DFT results

Crystal & Symmetry & System & Functional & Remark & Result \\
\hline
LaRh2CoGa4 & R-3m & (11-20) facet, 10.4-Å-thick slab & r2SCAN meta-GGA & - & specific surface energy 1.41 J m⁻² \\
ScTiCu4In2 & P4/mmm & - & GGA-PBEsol & - & density of states within about 0.4 eV of the Fermi energy 0.642 states/eV per atom \\
zirconium titanate & P2/c & (010) facet, 15.4-Å-thick slab & SevenNet-0 (machine-learned potential) & - & specific surface energy 0.54 J m⁻² \\
Sr4Mg3Al & P4/mmm & neutral Sr_Mg (8-fold site), pure-element reservoirs, 32-atom supercell & HSE06 hybrid DFT & doubtful: it includes the strain energy of another functional's geometry & E_f 0.64 eV \\
TaCu5 & P4/mmm & - & PET-OMat-S (machine-learned potential) & - & elastic stiffness c44 93.13 GPa; νH 0.360; longitudinal sound velocity vl (polycrystalline) 4.417 km s⁻¹; speed of sound (shear waves, polycrystal) 2.067 km s⁻¹; elastic-constant Debye temperature TD 294.9 K \\
La2CuZn4Al3 & P-4m2 & - & GGA-PBEsol & - & elastic stiffness c33 117.3 GPa; elastic stiffness c44 49.51 GPa; νH 0.281 \\
Pt5NiGeSi2 & Amm2 & - & GGA-PBEsol & - & density of states within about 0.2 eV of the Fermi energy 0.227 states/eV per atom; Hill-averaged shear modulus GH 35.13 GPa; Young's modulus (Voigt–Reuss–Hill average) 99.93 GPa; νH 0.422; longitudinal sound velocity vl (polycrystalline) 4.172 km s⁻¹; speed of sound (shear waves, polycrystal) 1.529 km s⁻¹ \\
CaCoMnGe2 & I-4m2 & - & r2SCAN meta-GGA & doubtful & total magnetic moment per atom 0.49 μB per atom \\
Ag2SnSSe2 & Cmc21 & (010) facet, 7.2-Å-thick slab & HSE06 hybrid DFT & - & calculated min. direct gap 1.699 eV \\
Ir2CoZn & R3m & (11-20) facet, 6.7-Å-thick slab & HSE06 hybrid DFT & doubtful & WF 4.35 eV \\
Zr3Ge2 & P4/mbm & neutral v_Zr (4-fold site), supercell of 30 atoms, under zirconium-rich conditions & r2SCAN meta-GGA & - & E_f 3.11 eV \\
ScGaAl2O6 & P-3m1 & (10-10) facet, 8.2-Å-thick slab & HSE06 hybrid DFT & - & E_vac − E_CBM 3.15 eV \\